At the r2SCAN+rVV10 level, the reaction Hf(NMe2)4 → C8H23HfN4* + H* (by C-H scission; Hf(NMe2)4 = tetrakis(dimethylamido)hafnium) at a full inhibitor layer of butanoic acid (bound by nPrCOOH → C4H7O2* + ½ H2; 6.1 per nm²), less one molecule per cell, on bare Cu(111) (1.48 nm² cell) (remark: an unconfirmed saddle; the inhibitors move aside, over an unknown barrier) shows a Bader charge of the reacting Cu atom at the transition state of 0.12 e, a Bader charge of the reacting C atom at the transition state of 0.52 e and a Bader charge of the reacting H atom at the transition state of -0.21 e.